DFT results

trigonal ordered Cd0.25Zn0.75S0.75Te0.25 [P3m1, #156] / PBEsol / bulk modulus B 62 GPa
tetragonal ZrTiSi [P4/nmm, #129] / PBEsol / bulk modulus B 142 GPa
rhombohedral ordered In0.6Al0.4As0.6Sb0.4 [R3m, #160] / PBEsol / bulk modulus B 54 GPa
zinc-blende gallium(III) nitride [F-43m, #216], at 6 GPa / PBEsol / bulk modulus B 214 GPa [experiment: GaN (hexagonal, P63mc) at ambient pressure: bulk modulus 188 GPa]
monoclinic ordered Sn0.25Si0.75 [P2/m, #10] / PET-OMAD-S (machine-learned potential) / bulk modulus B 70 GPa
monoclinic KAgAcScSe4 [P2/m, #10] / MACE-MPA-0 (machine-learned potential) / bulk modulus B 40 GPa
monoclinic TaNbGaB [Cm, #8] / PET-OMat-S (machine-learned potential) / bulk modulus B 159 GPa
orthorhombic SrAu2InSn [Imm2, #44] / PBEsol / bulk modulus B 66 GPa